First-principles data

Ga2In4P3As3 [P3m1, trigonal] (at a pressure of 4 GPa) was studied in r²SCAN, where its length of lattice vector a equals 4.066 angstrom, its unit-cell edge length c equals 20.02 angstrom, its theoretical density equals 5.307 g/cm^3 and its mean nearest-neighbor separation equals 2.446 angstrom.
Within r²SCAN, Sn2GeSi9 [P3m1, trigonal] is found to have a length of lattice vector a of 3.967 angstrom, a unit-cell edge length c of 19.81 angstrom, a theoretical density of 3.461 g/cm^3 and a mean nearest-neighbor separation of 2.407 angstrom.